DFT results

Task: estimate the rev-vdW-DF2 result for an ordered monolayer of the alcohol C8H18O (R-OH → RO* + ½ H2, R = octyl) on uncoated RuAl(110) substrate (3.19 molecules/nm², 2 per cell) (remark: r2SCAN+rVV10's magnetism here may be an artefact).
Answer: total number of gauche linkages in the tails 0 per cell, mean number of surface anchoring bonds 3 per molecule, average adsorbate–substrate bond length d(O–Al) 1.96 Å and average adsorbate–substrate bond length d(O–Ru) 2.37 Å

Q: What does rev-vdW-DF2 give for an ordered monolayer of the thiol C11H25NS (R-SH → RS* + ½ H2, R = 11-aminoundecyl) on bare Rh(111) (4.6 molecules per nm², 2 per cell)?
A: The total number of gauche linkages in the tails is 0 per cell, the mean number of surface anchoring bonds is 3 per molecule and the average adsorbate–substrate bond length d(S–Rh) is 2.38 Å.

Task: estimate the rev-vdW-DF2 result for an ordered monolayer of the alcohol C4H10O (R-OH → RO* + H*, R = butyl, H* on a surface anion) on uncovered (110) surface of TiO₂ with the rutile structure (2.61 molecules/nm², 1 per cell) (remark: sensitive to the slab's thickness).
Answer: total number of gauche linkages in the tails 0 per cell, mean number of surface anchoring bonds 1 per molecule and O_ads–Ti_surf bond distance 1.82 Å

Q: What does rev-vdW-DF2 give for an ordered monolayer of the thiol C10H5F17S (R-SH → RS* + H*, R = 1H,1H,2H,2H-perfluorodecyl, H* on a surface anion) on uncoated AlN(10-10) substrate (2.16 molecules/nm², 1 per cell)?
A: The total number of gauche linkages in the tails is 1 per cell, the mean number of surface anchoring bonds is 2 per molecule, the F_ads–Al_surf bond distance is 2.06 Å and the S_ads–Al_surf bond distance is 2.27 Å.

Task: estimate the rev-vdW-DF2 result for an ordered monolayer of the alcohol C8H18O (R-OH → RO* + ½ H2, R = octyl) on bare Cu(100) (3.94 molecules per nm², 1 per cell).
Answer: total number of gauche linkages in the tails 0 per cell, mean number of surface anchoring bonds 4 per molecule and average adsorbate–substrate bond length d(O–Cu) 2.17 Å